Simulation summary

[DFT-LDA] LaScAl2 (P4/mmm), Zn substituting for Al, 25% Zn: density of electronic states g(E) within roughly 0.4 eV on either side of the Fermi level = 0.701 states/eV per atom
[WC] La4Ge2As (I-42d, #122): density of electronic states g(E) within roughly 0.4 eV on either side of the Fermi level = 0.743 states/eV per atom
[DFT (PBEsol)] Mo4Hf2CN5 (C2, #5), neutral Mo-on-Hf antisite, 36-atom cell: density of electronic states g(E) within roughly 0.4 eV on either side of the Fermi level = 0.356 states/eV per atom
[HISS] Al4CuNiCo2 (Amm2, #38), neutral Cu-on-Ni antisite, 32-atom cell: density of electronic states g(E) within roughly 0.4 eV on either side of the Fermi level = 0.253 states/eV per atom